Calculations on PScSe4 (#4) with DFT-HSE06 yield a calculated band-gap energy of 2.08 eV.

Calculations on Al2Ge4O9 (#146) with G0W0 with spin-orbit coupling yield a calculated band-gap energy of 5.66 eV.

Calculations on Bi2Pb2S2Se2SnTe2 (#166) with HSE06+D3 yield a calculated band-gap energy of 0.35 eV.

With DFT-HSE06, we obtain for the strontium lanthanum cerium nitride SrLaCeN3 (#156) a calculated band-gap energy of 2.04 eV.